Relaxed structures from a DFT study of these cases:
- an O vacancy with added F near the interface of amorphous SiO2 on monolayer MoS2
- an O vacancy near the interface of amorphous SiO2 on monolayer MoS2

They can include metastable forms and reference structures, such as a clean host or a free molecule. Learned potentials proposed many of the starting structures, and made any amorphous part.

A periodic cell (FH8Mo16O86S32Si41, charge +3), relaxed in r2SCAN+rVV10:
184
Lattice="12.6898 0 0 0 10.9897 0 0 0 22.2049" pbc="T T T"
S 3.991 -0.001 1.602
S 2.411 2.75 1.593
S 5.576 2.746 1.605
S 8.745 2.739 1.592
S 11.925 2.744 1.577
S 0.828 5.5 1.586
S 3.994 5.497 1.605
S 7.155 5.487 1.605
S 10.33 5.494 1.583
S 2.417 8.241 1.611
S 5.572 8.245 1.6
S 8.744 8.244 1.591
S 11.921 8.236 1.591
S 0.825 10.985 1.596
S 7.154 10.989 1.6
S 10.331 10.98 1.582
Mo 0.82 1.834 3.139
Mo 10.338 1.824 3.135
Mo 2.403 4.578 3.148
Mo 8.751 4.571 3.142
Mo 11.921 4.584 3.127
Mo 0.818 7.328 3.142
Mo 7.164 7.326 3.141
Mo 10.328 7.323 3.138
Mo 8.743 10.066 3.143
Mo 11.918 10.069 3.138
Mo 3.988 1.833 3.152
Mo 7.163 1.829 3.153
Mo 5.572 4.574 3.158
Mo 3.994 7.327 3.161
Mo 2.407 10.072 3.156
Mo 5.572 10.075 3.158
S 0.811 0.005 4.696
S 3.988 0.006 4.707
S 2.4 2.747 4.701
S 5.577 2.743 4.708
S 8.762 2.74 4.697
S 11.923 2.756 4.659
S 0.812 5.493 4.693
S 3.988 5.49 4.71
S 7.169 5.491 4.698
S 10.337 5.49 4.684
S 2.402 8.242 4.708
S 5.587 8.241 4.702
S 8.747 8.236 4.69
S 11.917 8.239 4.691
S 7.165 10.988 4.704
S 10.331 10.981 4.673
O 11.049 1.426 7.085
H 10.693 0.658 7.547
O 4.437 9.444 7.457
O 10.956 4.029 7.606
O 9.557 9.015 7.628
H 10.119 8.219 7.684
H 4.145 8.558 7.691
O 0.616 2.723 7.777
O 11.109 6.705 7.772
H 12.005 7.044 7.87
O 7.065 9.696 7.87
Si 11.675 2.626 7.995
Si 5.587 10.062 8.446
O 5.311 0.66 8.551
Si 10.862 5.311 8.622
O 3.115 2.092 8.675
Si 8.333 9.08 8.698
Si 1.566 2.3 9.057
O 9.385 5.371 9.25
O 8.044 7.621 9.335
Si 4.559 1.817 9.402
O 5.524 3.11 9.377
O 6.718 5.382 9.533
O 0.895 0.913 9.632
O 11.409 2.311 9.568
O 12.092 5.155 9.64
Si 8.099 6.123 9.919
O 5.56 9.392 9.904
O 8.65 10.101 9.9
O 1.401 3.457 10.186
Si 5.585 4.472 10.248
O 4.117 5.122 10.161
O 1.735 6.075 10.273
O 11.135 10.808 10.301
Si 12.135 1.089 10.376
O 3.773 7.642 10.543
Si 0.701 4.865 10.552
Si 3.206 6.199 10.933
Si 9.634 10.801 10.949
O 4.331 1.508 10.974
Si 4.522 8.95 11.053
O 9.146 1.353 11.171
O 3.406 10.098 11.259
O 8.196 6.012 11.542
O 5.873 4.333 11.835
O 12.434 1.458 11.915
O 10.681 5.868 11.911
Si 3.692 0.491 12.061
O 0.358 4.935 12.135
O 5.386 8.723 12.401
O 9.602 10.05 12.39
O 7.04 2.191 12.549
Si 8.662 2.154 12.5
O 9.225 3.675 12.458
Si 9.285 5.298 12.499
O 3.162 5.981 12.544
O 0.643 10.02 12.481
O 2.31 1.098 12.62
Si 0.779 0.621 12.84
Si 12.01 5.958 12.832
O 12.481 7.499 12.894
Si 6.106 3.387 13.112
O 4.748 0.129 13.239
Si 0.668 8.732 13.468
Si 5.702 9.839 13.549
O 7.241 10.299 13.533
O 2.206 8.209 13.596
Si 8.814 10.598 13.715
O 9.1 1.221 13.766
O 4.724 2.862 13.773
Si 2.767 6.722 13.932
O 9.229 5.787 14.061
O 6.919 4.137 14.322
O 11.495 5.402 14.283
O 0.349 0.863 14.37
O 1.563 5.963 14.754
O 4.087 6.823 14.872
O 0.11 9.264 14.899
O 5.375 9.17 14.97
O 9.36 9.874 15.037
Si 4.142 2.95 15.289
O 2.86 3.893 15.305
Si 10.317 6.087 15.352
Si 0.318 10.735 15.544
O 3.723 1.494 15.836
O 9.207 7.325 15.806
Si 4.719 7.966 15.825
Si 6.838 3.849 15.928
Si 1.754 4.866 15.945
F 11.543 6.941 15.998
O 7.633 2.469 16.301
O 5.267 3.611 16.264
Si 9.125 8.882 16.28
O 1.741 10.776 16.294
O 0.501 3.934 16.421
O 10.055 4.89 16.427
O 11.848 0.149 16.556
O 5.864 7.386 16.834
O 3.565 8.625 16.754
Si 2.727 0.878 16.949
O 7.476 5.016 16.852
O 7.712 9.223 17.023
O 2.284 5.614 17.294
O 10.351 9.036 17.307
O 9.624 1.14 17.418
Si 8.939 4.881 17.588
O 1.873 2.043 17.675
Si 8.359 2.09 17.715
Si 11.155 0.86 17.816
Si 0.605 3.057 17.805
Si 6.599 8.39 17.893
O 3.611 0.055 18.022
Si 3.782 9.436 18.14
O 11.96 2.222 18.172
O 8.912 3.467 18.385
H 6.727 0.725 18.461
O 9.28 6.051 18.638
O 5.365 9.247 18.559
O 12.586 8.617 18.744
Si 11.056 9.161 18.75
O 7.322 1.418 18.761
Si 2.012 5.346 18.883
O 0.957 4.104 18.997
O 7.423 7.764 19.138
O 2.622 8.907 19.147
O 11.154 10.769 19.056
H 4.073 4.546 19.159
O 3.41 5.041 19.648
O 1.367 6.625 19.629
Si 1.222 8.225 19.613
Si 8.874 7.235 19.65
O 10.059 8.353 19.765
H 8.083 5.931 21.23
O 8.703 6.665 21.173
O 0.946 8.704 21.161
H 0.869 9.658 21.257

A periodic cell (FH8Mo16O86S32Si41, net moment 1 μB), relaxed in r2SCAN+rVV10:
184
Lattice="12.6898 0 0 0 10.9897 0 0 0 22.2049" pbc="T T T"
S 0.766 0.034 1.575
S 3.932 0.039 1.578
S 7.097 0.037 1.578
S 10.277 0.027 1.564
S 2.351 2.793 1.573
S 5.522 2.789 1.581
S 8.691 2.78 1.574
S 11.868 2.784 1.564
S 0.768 5.539 1.576
S 3.938 5.534 1.588
S 7.1 5.523 1.589
S 10.28 5.529 1.576
S 2.363 8.277 1.612
S 5.519 8.279 1.582
S 8.693 8.282 1.579
S 11.862 8.27 1.58
Mo 0.764 1.869 3.122
Mo 3.934 1.874 3.127
Mo 7.107 1.868 3.133
Mo 10.281 1.86 3.12
Mo 2.349 4.618 3.136
Mo 5.518 4.613 3.143
Mo 8.697 4.609 3.131
Mo 11.867 4.619 3.122
Mo 0.758 7.363 3.138
Mo 3.945 7.36 3.147
Mo 7.112 7.362 3.127
Mo 10.274 7.359 3.131
Mo 2.349 10.121 3.141
Mo 5.515 10.114 3.136
Mo 8.686 10.106 3.125
Mo 11.865 10.107 3.123
S 0.754 0.044 4.685
S 7.105 0.037 4.687
S 10.269 0.024 4.656
S 3.933 0.054 4.684
S 2.347 2.783 4.684
S 5.521 2.779 4.691
S 8.703 2.776 4.684
S 11.869 2.789 4.651
S 0.757 5.529 4.689
S 3.934 5.527 4.699
S 7.113 5.529 4.688
S 10.279 5.526 4.68
S 2.349 8.284 4.695
S 5.535 8.279 4.686
S 8.69 8.276 4.685
S 11.859 8.28 4.687
O 11.101 1.313 7.076
H 4.34 8.725 7.293
O 4.514 9.665 7.38
H 10.722 0.534 7.5
O 11 3.922 7.598
O 0.633 2.619 7.849
O 11.157 6.62 7.816
H 12.084 6.876 7.781
H 10.206 8.367 7.759
O 9.654 9.166 7.779
Si 11.688 2.512 8.001
O 7.119 9.76 8.006
Si 5.608 10.064 8.521
Si 10.886 5.204 8.612
O 3.089 1.964 8.799
Si 8.377 9.076 8.786
O 5.365 0.633 8.858
Si 1.537 2.186 9.15
O 9.375 5.263 9.149
O 8.089 7.541 9.184
O 5.409 3.162 9.395
O 6.714 5.347 9.429
Si 4.532 1.827 9.557
O 11.368 2.174 9.563
O 0.855 0.791 9.693
O 12.05 4.985 9.693
Si 8.115 6.056 9.807
O 5.428 9.152 9.833
O 4.147 5.33 10.098
O 8.613 9.923 10.134
Si 5.548 4.55 10.215
O 1.357 3.326 10.294
O 1.664 5.931 10.342
Si 12.084 0.98 10.411
O 11.101 10.685 10.394
Si 0.627 4.731 10.661
O 3.437 7.749 10.719
Si 3.119 6.204 10.974
Si 4.398 8.97 11.061
Si 9.622 10.72 11.093
O 9.159 1.292 11.2
O 4.304 1.672 11.154
O 3.441 10.262 11.202
O 8.199 5.971 11.408
O 5.801 4.41 11.807
O 12.379 1.391 11.941
O 10.679 5.943 11.918
Si 3.658 0.571 12.155
O 0.258 4.82 12.228
O 7.032 2.261 12.407
O 9.261 3.692 12.389
O 5.296 8.764 12.392
Si 8.656 2.193 12.465
Si 9.271 5.338 12.451
O 0.715 9.981 12.492
O 3.182 5.881 12.567
O 9.622 10.076 12.581
O 2.25 1.118 12.715
O 0.013 7.429 12.755
Si 0.728 0.578 12.879
Si 11.983 5.969 12.904
Si 6.115 3.429 13.046
O 4.656 0.116 13.343
Si 0.788 8.657 13.438
O 7.173 10.366 13.448
O 2.348 8.177 13.585
Si 5.662 9.845 13.559
O 9.009 1.3 13.785
O 4.772 2.872 13.77
Si 8.723 10.678 13.816
O 8.983 5.891 13.921
Si 2.853 6.676 13.946
O 6.955 4.154 14.238
O 0.204 0.763 14.388
O 11.473 5.646 14.372
F 10.735 7.873 14.659
O 1.666 5.945 14.801
O 4.196 6.771 14.86
O 0.308 9.155 14.912
O 5.44 9.13 14.98
Si 10.054 6.44 15.054
O 9.073 10.056 15.24
Si 4.27 2.97 15.315
O 2.926 3.825 15.341
Si 0.455 10.636 15.54
Si 6.957 3.897 15.848
Si 4.775 7.926 15.834
O 3.98 1.508 15.923
O 8.788 7.41 15.87
Si 1.834 4.826 15.963
O 1.975 10.815 16.035
O 7.782 2.529 16.177
O 5.392 3.694 16.236
O 10.201 5.453 16.386
Si 8.926 8.914 16.381
O 0.58 3.903 16.453
O 3.575 8.563 16.726
O 12.154 10.931 16.748
O 7.597 5.054 16.769
Si 2.874 0.848 16.889
O 5.878 7.374 16.895
O 9.892 1.22 17.119
O 2.382 5.563 17.313
O 10.245 9.001 17.322
O 7.603 9.327 17.3
Si 8.664 2.196 17.505
Si 9.082 5.083 17.466
O 1.98 1.979 17.608
Si 11.289 0.803 17.794
Si 0.729 2.992 17.809
Si 6.516 8.354 18.037
O 3.607 10.95 18.017
O 9.273 3.585 18.08
Si 3.701 9.341 18.145
O 12.111 2.14 18.204
H 7.414 0.64 18.474
O 7.748 1.522 18.665
O 9.24 6.077 18.724
O 5.215 9.087 18.713
O 12.405 8.561 18.8
Si 10.902 9.179 18.773
Si 2.048 5.338 18.894
O 1.116 4.005 19.019
O 2.467 8.842 19.065
O 11.027 10.789 19.06
H 4.159 4.754 19.286
O 7.299 7.671 19.275
O 1.24 6.572 19.534
Si 1.075 8.178 19.586
O 3.436 5.205 19.729
Si 8.796 7.231 19.739
O 9.895 8.432 19.824
O 0.838 8.7 21.11
H 8.141 5.874 21.346
O 8.705 6.647 21.258
H 1.64 8.779 21.635

A periodic cell (FH8Mo16O86S32Si41, net moment 1 μB), relaxed in r2SCAN+rVV10:
184
Lattice="12.6898 0 0 0 10.9897 0 0 0 22.2049" pbc="T T T"
S 0.724 0.01 1.538
S 3.896 0.015 1.538
S 7.063 0.017 1.548
S 10.235 0.009 1.537
S 2.312 2.771 1.534
S 5.486 2.767 1.547
S 8.654 2.761 1.546
S 11.826 2.765 1.532
S 0.729 5.518 1.54
S 10.241 5.511 1.549
S 11.821 8.249 1.55
S 5.482 8.257 1.549
S 3.9 5.513 1.551
S 7.064 5.504 1.56
S 2.324 8.25 1.56
S 8.654 8.266 1.556
Mo 0.726 1.85 3.084
Mo 7.069 1.847 3.102
Mo 10.243 1.842 3.092
Mo 3.894 1.851 3.089
Mo 2.31 4.596 3.098
Mo 5.479 4.592 3.109
Mo 8.659 4.59 3.103
Mo 11.829 4.599 3.09
Mo 0.725 7.344 3.099
Mo 3.9 7.34 3.11
Mo 7.074 7.343 3.099
Mo 10.235 7.34 3.103
Mo 2.312 10.09 3.096
Mo 5.477 10.094 3.101
Mo 8.647 10.088 3.101
Mo 11.824 10.086 3.092
S 0.721 0.021 4.643
S 3.89 0.029 4.642
S 10.234 0.007 4.631
S 2.308 2.761 4.645
S 11.835 2.769 4.62
S 7.062 0.017 4.657
S 5.478 2.758 4.655
S 8.664 2.756 4.655
S 0.722 5.51 4.652
S 3.893 5.506 4.661
S 7.072 5.508 4.657
S 10.243 5.505 4.652
S 2.311 8.264 4.659
S 5.491 8.259 4.651
S 8.651 8.257 4.66
S 11.825 8.259 4.654
O 11.135 1.3 7.068
H 4.395 8.777 7.214
O 4.553 9.714 7.355
H 10.752 0.52 7.487
O 11.027 3.907 7.601
O 11.177 6.603 7.812
H 12.105 6.851 7.753
H 10.23 8.359 7.764
O 9.68 9.159 7.786
O 0.664 2.604 7.854
Si 11.717 2.495 8
O 7.147 9.755 8.017
Si 5.634 10.066 8.522
Si 10.912 5.189 8.614
O 3.121 1.95 8.816
Si 8.404 9.068 8.794
O 5.403 0.628 8.897
Si 1.565 2.171 9.156
O 9.404 5.252 9.16
O 8.118 7.532 9.191
O 5.434 3.161 9.422
O 6.744 5.338 9.45
Si 4.561 1.823 9.582
O 11.394 2.158 9.562
O 0.882 0.776 9.698
O 12.078 4.975 9.694
Si 8.146 6.049 9.819
O 5.423 9.121 9.806
O 4.182 5.332 10.131
O 8.637 9.914 10.145
Si 5.58 4.546 10.244
O 1.382 3.312 10.299
O 1.693 5.917 10.35
Si 12.111 0.967 10.415
O 11.124 10.676 10.401
Si 0.654 4.719 10.663
O 3.446 7.744 10.76
Si 3.14 6.195 10.999
Si 4.422 8.964 11.061
Si 9.645 10.714 11.102
O 9.178 1.284 11.213
O 4.329 1.676 11.18
O 3.475 10.264 11.206
O 8.231 5.972 11.42
O 5.837 4.406 11.836
O 12.407 1.378 11.945
O 10.708 5.934 11.92
Si 3.687 0.565 12.17
O 0.285 4.808 12.23
O 7.055 2.251 12.438
O 9.281 3.687 12.4
O 5.343 8.771 12.378
Si 8.68 2.186 12.481
Si 9.301 5.333 12.461
O 0.74 9.967 12.504
O 3.19 5.861 12.592
O 9.652 10.069 12.59
O 2.276 1.105 12.729
O 0.035 7.416 12.782
Si 0.754 0.566 12.886
Si 12.009 5.952 12.91
Si 6.143 3.424 13.078
O 4.684 0.107 13.359
Si 0.815 8.647 13.456
O 7.206 10.368 13.462
O 2.373 8.164 13.604
Si 5.697 9.838 13.56
O 9.046 1.294 13.798
O 4.793 2.883 13.805
Si 8.759 10.672 13.828
O 9.019 5.89 13.932
Si 2.869 6.661 13.969
O 6.992 4.136 14.272
O 0.232 0.757 14.395
O 11.487 5.605 14.369
F 10.817 7.839 14.749
O 1.679 5.941 14.832
O 4.215 6.754 14.878
O 0.345 9.156 14.929
O 5.476 9.105 14.972
Si 10.08 6.421 15.085
O 9.118 10.042 15.244
Si 4.298 2.978 15.353
O 2.97 3.854 15.411
Si 0.475 10.637 15.554
Si 4.806 7.915 15.838
O 3.989 1.513 15.947
Si 6.996 3.878 15.881
O 8.816 7.394 15.883
Si 1.848 4.837 16.009
O 1.983 10.827 16.079
O 7.82 2.508 16.215
O 5.433 3.676 16.276
O 10.237 5.42 16.401
Si 8.952 8.898 16.382
O 0.606 3.889 16.485
O 3.611 8.571 16.724
O 12.154 10.931 16.745
O 7.636 5.036 16.8
Si 2.895 0.853 16.925
O 5.903 7.36 16.902
O 9.892 1.177 17.206
O 10.262 8.998 17.338
O 7.621 9.321 17.288
O 2.351 5.598 17.366
Si 9.125 5.064 17.489
Si 8.681 2.185 17.559
O 2.012 1.984 17.665
Si 11.316 0.779 17.829
Si 0.748 2.986 17.846
Si 6.548 8.346 18.036
O 3.641 10.947 18.039
O 9.312 3.569 18.115
O 12.136 2.12 18.234
Si 3.732 9.335 18.151
H 7.36 0.688 18.532
O 7.739 1.552 18.722
O 9.287 6.063 18.741
O 5.245 9.073 18.719
O 12.46 8.519 18.762
Si 10.954 9.141 18.771
Si 2.059 5.331 18.949
O 1.109 4.009 19.058
O 2.483 8.835 19.052
O 11.114 10.745 19.095
H 4.167 4.692 19.274
O 7.347 7.673 19.269
Si 1.112 8.164 19.606
O 3.464 5.149 19.744
O 1.295 6.564 19.654
Si 8.835 7.22 19.746
O 9.96 8.4 19.84
O 0.885 8.672 21.143
H 0.667 9.603 21.241
O 8.717 6.644 21.265
H 8.091 5.92 21.363

A periodic cell (FH8Mo16O86S32Si41, charge -1), relaxed in r2SCAN+rVV10:
184
Lattice="12.6898 0 0 0 10.9897 0 0 0 22.2049" pbc="T T T"
S 0.659 0.03 1.545
S 3.832 0.034 1.544
S 7.003 0.033 1.549
S 10.176 0.025 1.544
S 2.248 2.789 1.542
S 5.426 2.784 1.548
S 8.595 2.778 1.548
S 11.766 2.783 1.54
S 0.665 5.535 1.552
S 3.836 5.527 1.556
S 7.007 5.522 1.56
S 10.185 5.527 1.556
S 2.26 8.27 1.585
S 5.423 8.273 1.555
S 8.597 8.284 1.56
S 11.758 8.268 1.558
Mo 0.665 1.865 3.096
Mo 3.835 1.87 3.095
Mo 7.009 1.864 3.107
Mo 10.181 1.859 3.101
Mo 2.249 4.614 3.11
Mo 5.42 4.609 3.113
Mo 8.6 4.606 3.109
Mo 11.768 4.615 3.104
Mo 0.657 7.358 3.117
Mo 3.843 7.351 3.118
Mo 7.017 7.359 3.107
Mo 10.176 7.358 3.115
Mo 2.248 10.117 3.109
Mo 5.417 10.113 3.107
Mo 8.587 10.104 3.108
Mo 11.764 10.105 3.105
S 10.168 0.024 4.646
S 11.773 2.785 4.636
S 0.658 0.04 4.664
S 7.001 0.036 4.667
S 3.829 0.052 4.654
S 2.249 2.777 4.658
S 5.42 2.776 4.664
S 8.601 2.773 4.666
S 0.659 5.525 4.672
S 3.836 5.52 4.673
S 7.013 5.524 4.666
S 10.179 5.521 4.666
S 2.25 8.281 4.67
S 5.431 8.272 4.655
S 8.591 8.275 4.673
S 11.761 8.278 4.672
H 4.729 8.965 6.849
O 11.158 1.257 7.092
H 12.027 6.705 7.399
O 4.603 9.776 7.353
H 10.779 0.468 7.495
O 11.039 3.873 7.608
O 11.151 6.571 7.774
H 10.27 8.368 7.763
O 9.732 9.174 7.828
O 0.679 2.583 7.864
Si 11.732 2.464 8.002
O 7.186 9.757 8.041
Si 5.671 10.078 8.53
Si 10.928 5.169 8.597
O 3.14 1.936 8.829
Si 8.441 9.064 8.81
O 5.438 0.627 8.96
Si 1.583 2.162 9.162
O 9.433 5.24 9.178
O 8.153 7.526 9.196
O 5.436 3.172 9.424
O 6.771 5.334 9.443
Si 4.577 1.827 9.6
O 11.415 2.146 9.574
O 0.908 0.769 9.723
O 12.094 4.97 9.683
Si 8.173 6.042 9.817
O 5.442 9.123 9.81
O 4.211 5.37 10.113
Si 5.594 4.561 10.232
O 8.661 9.897 10.173
O 1.403 3.312 10.299
O 1.709 5.915 10.338
Si 12.132 0.961 10.426
O 11.153 10.664 10.422
Si 0.669 4.719 10.651
O 3.434 7.768 10.761
Si 3.152 6.212 10.98
Si 4.428 8.976 11.05
Si 9.673 10.705 11.115
O 9.207 1.277 11.217
O 4.334 1.703 11.201
O 3.494 10.285 11.202
O 8.243 5.962 11.421
O 5.84 4.416 11.827
O 10.724 5.939 11.919
O 12.421 1.379 11.958
Si 3.7 0.577 12.178
O 0.3 4.811 12.22
O 7.078 2.264 12.411
O 9.312 3.683 12.4
O 5.338 8.77 12.376
Si 8.703 2.187 12.474
Si 9.32 5.332 12.459
O 0.762 9.969 12.51
O 3.211 5.868 12.572
O 9.676 10.07 12.608
O 2.289 1.108 12.75
O 0.06 7.416 12.769
Si 0.767 0.566 12.897
Si 12.027 5.955 12.906
Si 6.161 3.428 13.057
O 4.695 0.107 13.363
O 7.215 10.364 13.443
Si 0.832 8.643 13.455
O 2.391 8.163 13.609
Si 5.705 9.835 13.553
O 9.045 1.295 13.799
O 4.824 2.864 13.788
Si 8.762 10.672 13.829
O 9.03 5.886 13.928
Si 2.893 6.658 13.953
O 7.004 4.146 14.252
O 0.233 0.748 14.403
O 11.515 5.621 14.369
F 10.801 7.851 14.701
O 1.711 5.924 14.813
O 4.242 6.748 14.857
O 0.354 9.144 14.929
O 5.493 9.104 14.968
Si 10.099 6.42 15.072
O 9.098 10.045 15.25
Si 4.325 2.959 15.333
O 2.978 3.809 15.362
Si 0.504 10.624 15.553
Si 4.823 7.906 15.827
O 4.041 1.496 15.943
Si 7.011 3.886 15.862
O 8.837 7.388 15.886
Si 1.883 4.81 15.98
O 2.033 10.81 16.022
O 7.837 2.516 16.182
O 5.446 3.683 16.253
O 10.249 5.407 16.383
Si 8.964 8.891 16.384
O 0.632 3.883 16.47
O 3.623 8.549 16.714
O 7.647 5.039 16.787
O 12.224 10.923 16.774
Si 2.928 0.829 16.896
O 5.921 7.349 16.887
O 9.957 1.212 17.121
O 2.428 5.553 17.326
O 10.282 9.015 17.319
O 7.636 9.307 17.303
Si 8.719 2.176 17.511
Si 9.138 5.064 17.476
O 2.03 1.956 17.618
Si 11.344 0.789 17.814
Si 0.784 2.974 17.828
Si 6.558 8.324 18.035
O 3.654 10.921 18.019
O 9.313 3.564 18.097
Si 3.742 9.311 18.144
O 12.165 2.127 18.228
H 7.509 0.58 18.466
O 7.803 1.477 18.654
O 9.308 6.063 18.724
O 5.253 9.049 18.712
O 12.449 8.544 18.756
Si 10.946 9.163 18.769
Si 2.097 5.33 18.91
O 1.182 3.985 19.033
O 2.5 8.81 19.047
O 11.075 10.772 19.072
H 4.2 4.724 19.337
O 7.344 7.632 19.263
O 1.273 6.556 19.539
Si 1.101 8.164 19.577
O 3.485 5.218 19.744
Si 8.842 7.207 19.742
O 9.942 8.409 19.814
O 0.815 8.708 21.073
O 8.742 6.643 21.257
H 8.041 6.009 21.433
H 1.53 8.629 21.715

A periodic cell (FH8Mo16O86S32Si41, charge -1), relaxed in r2SCAN+rVV10:
184
Lattice="12.6898 0 0 0 10.9897 0 0 0 22.2049" pbc="T T T"
S 10.339 0.001 1.546
S 8.755 2.75 1.547
S 11.928 2.755 1.543
S 10.342 5.503 1.547
S 0.823 0.008 1.556
S 3.992 0.01 1.555
S 7.162 0.007 1.552
S 2.409 2.763 1.552
S 5.583 2.757 1.553
S 0.828 5.51 1.552
S 3.995 5.503 1.56
S 7.164 5.496 1.556
S 11.92 8.246 1.559
S 2.42 8.25 1.588
S 5.581 8.251 1.557
S 8.756 8.258 1.552
Mo 0.825 1.842 3.106
Mo 3.996 1.844 3.106
Mo 7.17 1.839 3.109
Mo 10.341 1.836 3.103
Mo 2.409 4.589 3.116
Mo 5.581 4.584 3.115
Mo 8.759 4.581 3.104
Mo 11.927 4.591 3.1
Mo 0.818 7.334 3.118
Mo 4.004 7.328 3.122
Mo 7.176 7.334 3.103
Mo 10.335 7.333 3.109
Mo 2.409 10.093 3.122
Mo 5.579 10.086 3.114
Mo 8.75 10.078 3.108
Mo 11.925 10.08 3.11
S 11.928 2.765 4.642
S 0.816 0.016 4.673
S 3.995 0.024 4.668
S 7.167 0.011 4.669
S 10.33 0 4.651
S 2.409 2.755 4.668
S 5.583 2.753 4.669
S 8.761 2.751 4.665
S 0.815 5.501 4.672
S 3.997 5.497 4.676
S 7.175 5.5 4.663
S 10.337 5.498 4.657
S 5.596 8.246 4.662
S 8.75 8.247 4.667
S 11.918 8.25 4.672
S 2.41 8.254 4.676
H 4.693 8.667 7.058
O 11.09 1.385 7.152
H 11.853 6.767 7.306
O 4.546 9.539 7.434
H 10.795 0.565 7.563
O 10.961 3.985 7.661
H 10.198 8.274 7.739
O 11.014 6.659 7.766
O 9.683 9.1 7.774
O 0.637 2.725 7.856
Si 11.694 2.594 8.039
O 7.164 9.759 7.962
Si 5.66 10.096 8.471
Si 10.845 5.283 8.645
O 5.34 0.68 8.651
O 3.131 2.12 8.775
Si 8.41 9.087 8.773
Si 1.578 2.328 9.137
O 9.378 5.339 9.295
O 8.074 7.601 9.308
O 5.532 3.147 9.426
Si 4.585 1.847 9.469
O 11.434 2.303 9.627
O 6.703 5.417 9.563
O 0.934 0.929 9.721
O 12.078 5.158 9.671
O 5.581 9.381 9.913
Si 8.108 6.124 9.951
O 8.688 10.015 10.059
O 4.106 5.158 10.2
O 1.391 3.484 10.267
Si 5.579 4.514 10.291
O 1.71 6.088 10.339
Si 12.162 1.099 10.441
O 11.182 10.803 10.373
Si 0.658 4.889 10.623
O 3.74 7.674 10.596
O 4.386 1.549 11.048
Si 3.184 6.225 10.974
Si 9.687 10.79 11.033
Si 4.538 8.967 11.059
O 9.165 1.335 11.186
O 3.449 10.143 11.276
O 8.175 6.045 11.56
O 5.845 4.363 11.881
O 12.461 1.478 11.982
O 10.643 5.936 11.953
Si 3.739 0.516 12.108
O 0.296 4.961 12.196
O 9.201 3.699 12.364
O 5.407 8.73 12.406
O 7.024 2.188 12.485
Si 8.653 2.193 12.473
O 0.714 10.056 12.499
O 9.71 10.105 12.504
Si 9.256 5.336 12.564
O 3.166 6.014 12.586
O 2.357 1.133 12.657
O 12.556 7.548 12.782
Si 0.831 0.646 12.882
Si 11.959 6.03 12.892
Si 6.088 3.349 13.107
O 4.778 0.112 13.284
Si 0.687 8.746 13.461
Si 5.765 9.835 13.549
O 7.289 10.323 13.485
O 4.689 2.796 13.725
O 2.233 8.252 13.665
O 9.08 1.3 13.775
Si 8.845 10.672 13.774
Si 2.799 6.76 13.979
O 9.123 5.718 14.086
O 0.428 0.863 14.419
O 6.865 4.03 14.364
O 11.555 5.672 14.381
O 1.621 6.006 14.812
O 4.153 6.852 14.876
O 0.061 9.266 14.876
O 5.489 9.16 14.978
O 9.335 10.015 15.135
Si 4.067 2.874 15.227
O 2.791 3.827 15.193
Si 10.239 6.091 15.374
Si 0.289 10.716 15.57
O 3.61 1.416 15.745
O 9.192 7.414 15.701
Si 4.799 7.978 15.837
Si 1.761 4.829 15.921
Si 6.753 3.751 15.965
O 5.168 3.498 16.246
O 9.859 4.79 16.341
Si 9.168 8.888 16.289
O 7.557 2.387 16.371
O 0.494 3.927 16.416
F 11.354 6.723 16.442
O 1.683 10.688 16.381
O 11.816 0.214 16.53
O 3.634 8.662 16.734
Si 2.684 0.835 16.936
O 7.317 4.934 16.912
O 5.909 7.402 16.879
O 7.765 9.238 17.091
O 2.396 5.484 17.272
O 10.401 9.095 17.293
O 9.604 1.142 17.486
O 1.853 2.021 17.646
Si 8.833 4.845 17.559
Si 11.142 0.854 17.843
Si 8.317 2.058 17.78
Si 0.592 3.049 17.798
Si 6.65 8.411 17.936
O 3.632 0.072 17.999
Si 3.826 9.456 18.136
O 11.948 2.227 18.183
O 8.831 3.46 18.421
H 6.788 0.611 18.579
O 9.196 6.05 18.561
O 5.405 9.288 18.567
O 12.626 8.607 18.711
Si 11.094 9.151 18.73
O 7.309 1.372 18.847
Si 2.067 5.295 18.86
O 0.983 4.08 18.988
O 2.679 8.896 19.128
O 11.206 10.759 19.065
O 7.425 7.784 19.207
H 4.065 4.387 19.25
O 1.445 6.619 19.516
Si 8.895 7.208 19.636
Si 1.256 8.221 19.569
O 3.44 4.984 19.668
O 10.097 8.309 19.716
O 8.798 6.619 21.143
O 0.914 8.727 21.07
H 8.106 5.974 21.312
H 1.62 8.652 21.723
